Task: estimate the HSE06 result for Ti_Nb in trigonal Nb2HfC3 [P-3m1] (site fraction 1/8).
Answer: density of states within about 0.4 eV of the Fermi level 0.222 states/eV per atom

Task: estimate the r2SCAN result for a neutral Zr vacancy in ZrMnRh2 [P4/mmm] (32-atom cell) (remark: not the ground state).
Answer: density of states within about 0.4 eV of the Fermi level 0.361 states/eV per atom, spin polarisation near the Fermi level 3.40 %, net spin moment of the cell 38.6 μB and largest spin moment on one atom 4.192 μB

Q: What does HSE06 give for Hf substituting for V (8-fold site) in V3Ru5 [Pbam] (1 in 12)?
A: The density of states within about 0.4 eV of the Fermi level is 0.342 states/eV per atom.

Q: What does HSE06+D3(BJ) give for trigonal NbHf3S8 [P-3m1]?
A: The density of states within about 0.4 eV of the Fermi level is 0.165 states/eV per atom.